{"formula": "CuCrS2", "sg": "R3m, no. 160", "case": "ε_biax = +3% in the (0001) plane, all other strains zero", "xc": "HSE06", "net magnetization [μ_B/atom]": 0.8}
{"formula": "ordered VSe1.5Te0.5", "sg": "P3m1, no. 156", "xc": "PBE+D3(BJ)", "net magnetization [μ_B/atom]": 0.2}